Q: What does r²SCAN give for the (010) surface of Mg2Zn2Se3Te (Cm) (10.4 Å film)?
A: The surface energy per unit area is 0.4 J/m2.

Task: estimate the PBEsol result for the (100) surface of FePt4Ni3 (I4/mmm) (5.7 Å film).
Answer: surface energy per unit area 2.5 J/m2

Q: What does PBEsol give for the (11-20) face of CaCuSb (P63/mmc) (slab thickness = 4.4 Å)?
A: The surface energy per unit area is 0.9 J/m2.

Task: estimate the MACE-MPA-0 (machine-learned potential) result for the (1 0 0) face of Pd5Au (C2/m) (slab thickness = 6.8 Å).
Answer: surface energy per unit area 1.2 J/m2

Q: What does WC give for the (0 0 1) face of orthorhombic CsO4I (slab thickness = 21.6 Å) (remark: doubtful: it includes the strain energy of another functional's geometry)?
A: The surface energy per unit area is 0.1 J/m2.

Task: estimate the r²SCAN result for the (1 0 0) face of InGaWO6 (P-421m) (slab thickness = 4.7 Å).
Answer: surface energy per unit area 1.0 J/m2

Q: What does PBEsol give for the (010) surface of Ca2O2Cl3 (C2/m) (8.0 Å film)?
A: The surface energy per unit area is 0.4 J/m2.

Task: estimate the PBEsol result for the (0 1 0) face of CsAuTe2Se (C2/c) (slab thickness = 13.2 Å).
Answer: surface energy per unit area 0.1 J/m2

Q: What does MACE-MPA-0 (machine-learned potential) give for the (1 0 0) face of SrLa5Ag6 (Cmmm) (slab thickness = 8.0 Å)?
A: The surface energy per unit area is 0.7 J/m2.

Task: estimate the r²SCAN+SOC result for the (0 0 1) face of HgSn3SbAs (P21/m) (slab thickness = 8.9 Å) (remark: doubtful: it includes the strain energy of another functional's geometry).
Answer: surface energy per unit area 0.4 J/m2

Task: estimate the PBEsol result for the (10-10) face of V5Cr (P63/mmc) (slab thickness = 8.5 Å).
Answer: surface energy per unit area 2.8 J/m2

Task: estimate the PET-OMat-S (machine-learned potential) result for the (1 0 0) face of CaMgPt2Al (I-4m2) (slab thickness = 6.1 Å).
Answer: surface energy per unit area 1.0 J/m2

Task: estimate the PET-OMat-S (machine-learned potential) result for the (11-20) face of RuAgCu2 (P3m1) (slab thickness = 6.6 Å).
Answer: surface energy per unit area 1.4 J/m2

Task: estimate the PBEsol result for the (110) surface of Ti4PdS8 (I-4m2) (9.9 Å film).
Answer: surface energy per unit area 0.4 J/m2

Task: estimate the EAM (force field) result for the (1 1 0) face of Fe4CoPd2Ni (P4mm) (slab thickness = 7.5 Å).
Answer: surface energy per unit area 1.7 J/m2

Task: estimate the r²SCAN result for the (1 1 0) face of VAgAl2 (P4/mmm) (slab thickness = 3.9 Å).
Answer: surface energy per unit area 1.5 J/m2

Q: What does r²SCAN+SOC give for the (11-20) face of Sc3Zr (P-6m2) (slab thickness = 9.8 Å) (remark: doubtful: it includes the strain energy of another functional's geometry)?
A: The surface energy per unit area is 1.4 J/m2.

Q: What does MACE-MPA-0 (machine-learned potential) give for the (001) surface of ErPdGa (Pnma) (3.8 Å film)?
A: The surface energy per unit area is 1.1 J/m2.

Q: What does HSE06 give for the (100) surface of CaPdPtGe2 (I-4m2) (8.6 Å film) (remark: doubtful: it includes the strain energy of another functional's geometry)?
A: The surface energy per unit area is 0.9 J/m2.

Task: estimate the SevenNet-l3i5 (machine-learned potential) result for the (0001) face of Fe3Ir (R-3m) (slab thickness = 4.3 Å).
Answer: surface energy per unit area 1.7 J/m2

Q: What does PET-OMat-S (machine-learned potential) give for the (0 0 1) face of Ni3Si4 (C2/m) (slab thickness = 4.5 Å)?
A: The surface energy per unit area is 1.5 J/m2.

Q: What does r²SCAN give for the (10-10) face of YNiIn (P-62m) (slab thickness = 19.1 Å)?
A: The surface energy per unit area is 1.5 J/m2.

Task: estimate the r²SCAN+SOC result for the (110) surface of Ta5Cu (C2/m) (6.4 Å film) (remark: doubtful: it includes the strain energy of another functional's geometry).
Answer: surface energy per unit area 2.8 J/m2

Task: estimate the PET-OMat-S (machine-learned potential) result for the (010) surface of LiCaGaN2 (P21/c) (3.4 Å film).
Answer: surface energy per unit area 1.1 J/m2